{"compound": "bare (0001)-oriented cobalt surface", "system": "ordered monolayer of the sulfonic acid C8H18O3S (R-SO3H → RSO3* + ½ H2, R = octyl), coverage 3.17 molecules nm⁻², 1 per surface cell", "method": "rev-vdW-DF2", "number of gauche defects in the tails [per cell]": 0, "average number of molecule–surface bonds [per molecule]": 2, "mean O_ads–Co_surf bond length [Å]": 1.98}
{"compound": "[Ti(C5H7O2)(OH)(H2O)3]2+ in water", "system": "octahedral, singlet, ligand bound by 2 carbonyl O; ligand, in any protonation state: acetylacetonate", "method": "B3LYP-D4/C-PCM with no outer waters", "O–H bond length for the most positively charged H [Å]": 0.973, "zero point energy EZP [kJ mol⁻¹]": 523.8, "Ti coordination number": 6}
{"compound": "W(110) (bare) vs. AlN(0001) (top Al atoms: 75% NH2, 25% NH3)", "system": "initial uptake of tetrakis(dimethylamido)hafnium with no inhibitor, precursor pressure of 10 Pa", "method": "transition-state theory on rev-vdW-DF2//r2SCAN+rVV10 (no better than guessing on published processes)", "remark": "this method missed its lab check on sticking probabilities; first steps on ideal surfaces, not a film's selectivity; this approach missed its lab check on selectivity; uptake on W(110) may be too high", "log10 of the W(110)/AlN uptake rate ratio at 150 °C": 11.4, "log10 of the W(110)/AlN uptake rate ratio at 250 °C": 10.8, "log10 of the W(110)/AlN uptake rate ratio at 350 °C": 10.4}
{"compound": "gallium arsenide (GaAs)", "space_group": "P6_3mc", "system": "1/3[-12-10](10-10) slip, cut through the narrow interlayer gap, 1.15 Å wide", "method": "HSE06 on r2SCAN geometries", "remark": "not checked against measurements", "γus (normal and lateral relaxation) [mJ/m²]": 1652}